Computed values

Formula & Case & Method & Remark & Result \\
\hline
gas-phase oxidative addition CoCp(CO) + NH3 → CoH(NH2)Cp(CO) & - & transition-state theory with Eckart tunneling on ωB97M-V//ωB97X-D3(BJ) & this method missed its lab check on rates; needs a change of spin, so may be far slower; may be far slower at low pressure & log10 of the fraction of collisions leading to reaction at 100 °C (singlet path, high-pressure limit) -20.2; log10 of the fraction of collisions leading to reaction at 200 °C (singlet path, high-pressure limit) -17.0; log10 of the fraction of collisions leading to reaction at 300 °C (singlet path, high-pressure limit) -14.9; log10 of the fraction of collisions leading to reaction at 400 °C (singlet path, high-pressure limit) -13.5 \\
pristine (100) surface of TiN & reaction Hf(NMe2)4 → C8H23HfN4* + H* (by C-H scission, on the surface's metal atoms; Hf(NMe2)4 = tetrakis(dimethylamido)hafnium) at a full inhibitor layer of 3-hexyne (bound by hexyne → C6H9* + ½ H2; 2.8 per nm²), 1.78 nm² cell, gas at 10 Pa & transition-state theory on r2SCAN+rVV10 & not checked against measurements; from a constrained structure, not a true saddle; with estimated vibrations & log10 of the reactive sticking probability at 250 °C -20.9 \\
bare Ru(0001) & reaction EtI → C2H4* + I* + H* (in which further bonds part too; EtI = iodoethane), 1.01 nm² cell, gas at 10 Pa & transition-state theory on rev-vdW-DF2//r2SCAN+rVV10 & this method missed its lab check on sticking probabilities; a lower path may exist; a structure isn't fully relaxed; its electronic state is in doubt & log10 of the reactive sticking probability at 250 °C 0.0 \\
clean Mo(110) surface & reaction MoCl5 → MoCl4* + Cl* at a full inhibitor layer of butyl(dimethylamino)dimethylsilane (bound by SiMe2(nBu)(NMe2) → SiC8H20N* + ½ H2; 2.0 per nm²), 1.54 nm² cell, gas at 10 Pa & transition-state theory on rev-vdW-DF2//r2SCAN+rVV10 & not checked against measurements; an upper limit; the inhibitors move aside, over an unknown barrier; with estimated vibrations & log10 of the reactive sticking probability at 400 °C 0.0 \\
clean W(110) surface & reaction Mo(PhEt)2 → C16H19Mo* + H* (by C-H scission; Mo(PhEt)2 = bis(ethylbenzene)molybdenum) at a full inhibitor layer of 3-hexyne (bound by hexyne → C6H9* + ½ H2; 3.4 per nm²), less one molecule per cell,, 1.48 nm² cell, gas at 10 Pa & transition-state theory on r2SCAN+rVV10 & not checked against measurements; a structure isn't fully relaxed; with estimated vibrations & log10 of the reactive sticking probability at 250 °C -2.1 \\
gas-phase formation of Nb(NH2NH)I4 and HI from NbI5 and N2H4 by protonolysis & - & transition-state theory with Eckart tunneling on ωB97M-V//ωB97X-D3(BJ) & this method missed its lab check on rates; overstated, as the saddle lies below the reactants & log10 of the ratio of reaction rate to collision rate at 100 °C in the high-pressure limit -0.1; log10 of the ratio of reaction rate to collision rate at 200 °C in the high-pressure limit -1.0; log10 of the ratio of reaction rate to collision rate at 300 °C in the high-pressure limit -2.0; log10 of the ratio of reaction rate to collision rate at 400 °C in the high-pressure limit -2.7 \\
gas-phase reaction CoCp(CO)2 + SiCl(OSiH3)3 → CoCl(CO)2 + Si(OSiH3)3(cyclo[CHCHCHCHCH]) & second reactant: a molecular model of a chloride; surface modeled: silica & transition-state theory with Eckart tunneling on ωB97M-V//ωB97X-D3(BJ) & not checked against measurements; needs a change of spin, so may be far slower & log10 reaction probability per collision (100 °C, triplet channel, high-pressure limit) -24.9; log10 reaction probability per collision (200 °C, triplet channel, high-pressure limit) -21.1; log10 reaction probability per collision (300 °C, triplet channel, high-pressure limit) -18.6; log10 reaction probability per collision (400 °C, triplet channel, high-pressure limit) -16.8 \\
amorphous SiO2 film surface with an areal OH density of 4.1/nm² & reaction [C4H9O3P]H* + MoO2Cl2 → [C4H9O3P]MoO2Cl* + HCl at a full inhibitor layer of butylphosphonic acid (bound by BuPO3H2 + OH* → PC4H10O3* + H2O; 3.4 per nm²), less one molecule per cell,, 1.45 nm² cell, gas at 10 Pa & transition-state theory on optB88-vdW//r2SCAN+rVV10 & not checked against measurements; one patch of a glass that a learned potential made; the slab has a lower form; with estimated vibrations & log10 of the reactive sticking probability at 400 °C -0.3 \\